Calculated properties

Within r²SCAN + SOC, holes in WMo2Te4Se2 (space group P3m1) (remark: The undoped crystal's own electrons and holes change the coefficient by 10 μV/K or more up to 10¹⁹ per cm³ at 600 K and up to 10²⁰ at 900 K, and the second set's often at heavier doping and lower temperature too. Those values, of which some even have their sign reversed, hang on the gap, and on giving electrons and holes the same relaxation time. r2SCAN usually makes a gap too narrow. HSE06 gives these bands a gap of 0.71 eV) is found to have a Seebeck coefficient at 900 K (doping 1e+19 per cm³) of -15 μV/K.

Conduction electrons in hexagonal LaF₃ (space group P6₃/mmc) was studied in HSE06 + SOC (remark: The electrons are so heavy that they may hop rather than move in bands, which the calculation assumes), where its Seebeck coefficient at 900 K (doping 1e+19 per cm³) equals -735 μV/K, its Seebeck coefficient at 900 K (doping 1e+20 per cm³) equals -536 μV/K and its Seebeck coefficient at 900 K (doping 1e+21 per cm³) equals -339 μV/K.